First-principles data

formula & space group & case & method & remark & change in rigid work of separation per Ga atom relative to the pure crystal [eV] & maximum traction under rigid separation [GPa] & relative change in cohesive strength (peak traction) vs. the pure crystal [%] \\
\hline
cobalt disilicide & Fm$\bar{3}$m & (111) cleavage through a layer of substitutional Ga on Si sites, fluorite-type structure, 2.05 Ga per nm² or 1 per 4 primitive cells of the plane, neutral cell, cut between atomic planes 1.53 Å apart, with Si outermost on both sides & r²SCAN & not checked against measurements & -0.41 & 28.8 & -6.3 \\